Calculated properties

With PBE+D3(BJ), we obtain for HfSSe in P3m1 (under +1% of biaxial strain in the (0001) plane) a length of lattice vector a of 3.692 angstrom and a lattice constant c of 5.901 angstrom.

Calculations on a (100) film of RuP (about 8 Å thick) with DFT (PBEsol) yield a length of lattice vector a of 3.112 angstrom, a b of 6.151 angstrom, a mean nearest-neighbour (NN) spacing of 2.315 angstrom and a geometric thickness (center to center of the outermost atoms) of 7.356 angstrom.

With DFT (PBEsol), we obtain for MnCoP in P-62m a length of lattice vector a of 5.768 angstrom, a lattice constant c of 3.389 angstrom, a D_calc of 7.389 g/cm3, a mean nearest-neighbour (NN) spacing of 2.245 angstrom and an average distance d_avg from Mn to the 11 nearest atoms of 2.537 angstrom.

With DFT (PBEsol), we obtain for Ni3Fe in I4/mmm a length of lattice vector a of 3.487 angstrom, a lattice constant c of 6.971 angstrom, a D_calc of 9.089 g/cm3, a mean nearest-neighbour (NN) spacing of 2.465 angstrom and a shortest interatomic distance of 2.465 angstrom.

With DFT (PBEsol), we obtain for phosphorus incorporated on the germanium sublattice (P_Ge) (site 1 of 6) in SnSi5Ge6 in P3m1 (1 in 24) a length of lattice vector a of 3.993 angstrom, a lattice constant c of 19.43 angstrom, a mean distance between the dopant and its 4 nearest neighbours of 2.363 angstrom and a per-atom volume change ΔV/V_0 of -0.500 %.

With r2SCAN meta-GGA, we obtain for BaSrHf2O6 in P4/mmm a length of lattice vector a of 4.134 angstrom, a lattice constant c of 8.268 angstrom, a D_calc of 7.965 g/cm3, a mean nearest-neighbour (NN) spacing of 2.229 angstrom and an average distance d_avg from Sr to the 12 nearest atoms of 2.899 angstrom.

Calculations on Ta3Ge4Si2 in C222 with DFT (PBEsol) yield a length of lattice vector a of 4.889 angstrom, a b of 8.461 angstrom, a lattice constant c of 6.680 angstrom, a D_calc of 10.69 g/cm3, a mean nearest-neighbour (NN) spacing of 2.603 angstrom and an average distance d_avg from Ta to the 10 nearest atoms of 2.752 angstrom.

Calculations on Cd3Hg2SeTe4 in I-4m2 with DFT (PBE) yield a length of lattice vector a of 4.648 angstrom, a lattice constant c of 32.54 angstrom, a D_calc of 6.271 g/cm3, a mean nearest-neighbour (NN) spacing of 2.823 angstrom and a shortest interatomic distance of 2.733 angstrom.